With r2SCAN+rVV10, we obtain for Tl3Tb2DyTe6 [C2/m] a splitting of the top two valence bands of 0.91 eV.
Calculations on rhombohedral Cs6PoO6 [R-3] with r²SCAN yield a splitting of the top two valence bands of 0.00 eV.
With r2SCAN+rVV10, we obtain for tetragonal BiOAt [P4/nmm] a splitting of the top two valence bands of 0.00 eV.
Calculations on monoclinic Rb3KMg2Sn2 [Pm] with r²SCAN yield a splitting of the top two valence bands of 0.22 eV.
Calculations on rhombohedral RbK2Au3P2 [R-3m] with r2SCAN+rVV10 yield a splitting of the top two valence bands of 0.00 eV.
With r2SCAN+rVV10, we obtain for triclinic C10H16Li4N2O10 [P-1] a splitting of the top two valence bands of 0.01 eV.
Calculations on monoclinic K2LaBiTe4 [P2/m] with r2SCAN+rVV10 yield a splitting of the top two valence bands of 0.01 eV.
With r²SCAN, we obtain for orthorhombic NaCuCl2 [Pnma] a splitting of the top two valence bands of 0.00 eV.
With r²SCAN, we obtain for MgAl6O10 [Cm] a splitting of the top two valence bands of 0.04 eV.
With r2SCAN+rVV10, we obtain for C8H6ClI [P1] a splitting of the top two valence bands of 0.06 eV.
Calculations on Cu2TeCl6 [R-3] with r2SCAN+rVV10 yield a splitting of the top two valence bands of 0.00 eV.
With r²SCAN, we obtain for orthorhombic Pb2Sb2O7 [Ima2] a splitting of the top two valence bands of 0.00 eV.
Calculations on Ag4InF7 [P-1] with r²SCAN yield a splitting of the top two valence bands of 0.06 eV.
Calculations on monoclinic Hg(AsF6)Cl [C2] with r²SCAN yield a splitting of the top two valence bands of 0.35 eV.
With r²SCAN, we obtain for As2Te2O9 [Cc] a splitting of the top two valence bands of 0.02 eV.
Calculations on Y2Te3 [R-3] with r2SCAN+rVV10 yield a splitting of the top two valence bands of 0.00 eV.
Calculations on tetragonal Cs5AuI4 [I4/m] with r2SCAN+rVV10 yield a splitting of the top two valence bands of 0.51 eV.
With r²SCAN, we obtain for monoclinic CsSm(SeO3)2 [C2/c] a splitting of the top two valence bands of 0.00 eV.
With r2SCAN+rVV10, we obtain for KNa2YBr6 [R3] a splitting of the top two valence bands of 0.00 eV.
Calculations on monoclinic BaCuScTe3 [P21/m] with r2SCAN+rVV10 yield a splitting of the top two valence bands of 0.17 eV.
With r²SCAN, we obtain for monoclinic NaTlCrO4 [P21/m] a splitting of the top two valence bands of 0.23 eV.
Calculations on tetragonal Na2MgSiSe4 [I-4] with r2SCAN+rVV10 yield a splitting of the top two valence bands of 0.00 eV.
Calculations on Zr3O3N2 [Cm] with r²SCAN yield a splitting of the top two valence bands of 0.07 eV.
Calculations on Pb8Zn(BO3)6 [R-3] with r²SCAN yield a splitting of the top two valence bands of 0.03 eV.